DFT results

| formula | case | theory | average Bader charge of Ba [e] | average Bader charge of Hf [e] | average Bader charge of Zr [e] | average Bader charge of O [e] |
|---|---|---|---|---|---|---|
| polar orthorhombic (Pca21) Hf0.5Zr0.5O2 with Ba on 3.12% of the cation sites and compensating vacancies on 1.56% of the O sites | clamped to the polar phase's (001) plane at +3% biaxial strain, in its own lowest orientation, one quasi-random Zr16Hf15BaO63 cell | r²SCAN+rVV10 | 1.54 | 2.73 | 2.69 | -1.36 |